DFT results

When Ba2InSbS5 (space group Cmc21) is calculated with r²SCAN+rVV10 and r²SCAN, the isotropic average of the electronic dielectric tensor is 6.46. We ran HSE06 with spin–orbit coupling on mobile electrons in NaSrAs (space group P-62m) and found that its (PF/τ)_max (300 K, abs(S) ≥ 100 μV/K) is 1.5 ×10¹⁰ W/(m K² s), its (PF/τ)_max (600 K, abs(S) ≥ 100 μV/K) is 3.9 ×10¹⁰ W/(m K² s) and its (PF/τ)_max (900 K, abs(S) ≥ 100 μV/K) is 12 ×10¹⁰ W/(m K² s).